Simulation summary

gaseous CHF2CF2CH2F (name: 1,1,2,2,3-pentafluoropropane) was studied in PBE0-D3(BJ)//ωB97X-D3(BJ), where its VIE equals 12.04 eV and its AIE equals 11.02 eV.
gaseous GeH3I (name: iodogermane) was studied in PBE0-D3(BJ)//ωB97X-D3(BJ), where its VIE equals 9.49 eV.
Within CCSD(T)//ωB97X-D3(BJ), gaseous TaBr (name: tantalum monobromide) (remark: not checked against measurements; includes a large, rough spin-orbit shift; a ground state's spin is unsure) is found to have a VIE of 7.51 eV and an AIE of 7.45 eV.
gaseous HfCl3(NH2) (name: amidotrichlorohafnium) was studied in B2GP-PLYP-D3(BJ)//ωB97X-D3(BJ) (remark: not checked against measurements), where its VIE equals 10.42 eV, its AIE equals 9.80 eV, its EA_v equals -0.11 eV, its EA_adiab equals 0.62 eV and its negative-ion vertical detachment energy equals 2.09 eV.
gaseous BH3(NMe3) (name: trihydrido(trimethylamine)boron) was studied in CCSD(T)//ωB97X-D3(BJ) (remark: not checked against measurements), where its VIE equals 10.38 eV and its AIE equals 8.84 eV.
Within PBE0-D3(BJ)//ωB97X-D3(BJ), gaseous Ti(SH)4 (name: tetrakis(sulfanyl)titanium) (remark: not checked against measurements) is found to have a VIE of 9.50 eV, an AIE of 8.91 eV, an EA_v of 1.92 eV, an EA_adiab of 2.48 eV and a negative-ion vertical detachment energy of 2.85 eV.
Within ωB97M-V//ωB97X-D3(BJ), gaseous MoO(OMe) (name: methoxooxomolybdenum) (remark: not checked against measurements) is found to have a VIE of 7.76 eV, an AIE of 7.61 eV, an EA_v of 0.97 eV, an EA_adiab of 1.05 eV and a negative-ion vertical detachment energy of 1.08 eV.
gaseous W(OMe)2 (name: dimethoxotungsten) was studied in CCSD(T)//ωB97X-D3(BJ) (remark: not checked against measurements; a ground state's spin is unsure), where its VIE equals 6.57 eV and its AIE equals 6.52 eV.
Within PBE0-D3(BJ)//ωB97X-D3(BJ), gaseous Al(nBu)Cl2 (name: butyldichloroaluminium) is found to have a VIE of 9.92 eV and an AIE of 8.97 eV.
Within r2SCAN-D4//ωB97X-D3(BJ), gaseous GeI3 (name: triiodogermyl radical) (remark: not checked against measurements) is found to have a VIE of 8.22 eV, an AIE of 7.67 eV and an EA_adiab of 3.63 eV.
gaseous RuH3 (name: ruthenium trihydride) was studied in PBE0-D3(BJ)//ωB97X-D3(BJ) (remark: not checked against measurements), where its VIE equals 8.84 eV, its IP_ad (cation rearranges during geometry optimization) equals 7.73 eV and its EA_v equals 0.83 eV.
Within ωB97M-V//ωB97X-D3(BJ), gaseous GeH(NH2) (name: amidohydridogermanium) (remark: not checked against measurements) is found to have a VIE of 9.08 eV, an AIE of 8.71 eV, an EA_adiab of 0.10 eV and a negative-ion vertical detachment energy of 0.35 eV.